BEEF-vdW run on Fe13InGa2 [Amm2, orthorhombic] (remark: doubtful: it includes the strain energy of another functional's geometry) finished: energy of mixing from Fe13Ga3 and Fe13In3 in the Amm2 structure = 16.24 meV/atom